Computed values

Crystal; Space group; Case; Theory; Result; experiment
TbHg6Tl; Fm-3m; -; r2SCAN; "density 12.82 g cm⁻³; density of states at the Fermi energy 0.587 per eV per atom"; -
CaCu2O2; I4_1/amd, no. 141; -; HSE06; calculated direct gap Eg^dir 2.75 eV; -
Rb2TeS2; Imm2, no. 44; -; HSE06; calculated bandgap energy 1.7 eV; -
Cr2CoP3; P63/mmc; -; r2SCAN; "density 5.86 g cm⁻³; E_hull (compound itself excluded from the hull) 155 meV per atom; E_coh 4.04 eV atom⁻¹; density of states at the Fermi energy 0.39 per eV per atom"; -
LaRuP; Pnma, no. 62; -; BEEF-vdW; calculated bandgap energy 0.0 eV; -
FeO(OH) (iron oxyhydroxide); R3m, no. 160; -; r2SCAN; "site magnetic moment (max.) 3.83 Bohr magnetons; saturation magnetic polarisation Js 0.00 T; ferromagnetic stabilization energy relative to the lowest competing magnetic order -86 meV per magnetic atom"; "FeO(OH) (α (goethite), Pnma): ordered moment = 4 μB (for Fe); FeO(OH) (goethite, Pnma): saturation magnetisation = 0.0025 T (weak moment from uncompensated spins at vacancies)"
Ti2TaN; R-3m, no. 166; -; PBEsol with the coupling to phonons; electronic specific heat coefficient γ 10.74 mJ/(mol K²); -
PdBi2; I4/mmm; compare: structure; RPBE against the same structure; E − E_ref (RPBE, ref: lower-energy structure in the trial report) 52 meV per atom; -
ordered LiMg1.5Hg1.5; P6_3/mcm, no. 193; -; r2SCAN+rVV10; average volume per atom 20 Å³ per atom; -
Cu2Zn10H; P-3m1, no. 164; -; PBEsol; "density 7.84 g cm⁻³; density of states at the Fermi energy 0.21 per eV per atom"; -
PaNi4InH; F-43m; -; r2SCAN; average volume per atom 13 Å³ per atom; -
BaPbSn2O6; Imm2, no. 44; -; an optimally tuned hybrid (PBE-based); "optimally tuned αSR 23.2 %; quadratic spread of the Wannier function used to tune the functional 1.25 Å²"; -
NaPd2In; I4/mmm, no. 139; -; r2SCAN; "mean linear thermal expansion coefficient at room temperature within the full quasi-harmonic approximation (r2SCAN) 22.4 ×10⁻⁶ K⁻¹; percentage of the positive CTE contribution offset by negative-Grüneisen modes at room temperature (r2SCAN) 0.0 %; Eα² at room temperature (Young's modulus E, mean linear CTE α from r2SCAN) 35.8 J/(m³ K²)"; -
CaPb2F6; Immm; -; PBEsol, of the electrons alone, at long wavelengths; "index of refraction 1.754; birefringence magnitude 0.013"; -
NiCuSn2; P-3m1; -; r2SCAN; electrical resistivity at 300 K 7 μΩ cm; -
BaGaSbO; Pmn2_1, no. 31; -; r2SCAN; average volume per atom 26 Å³ per atom; -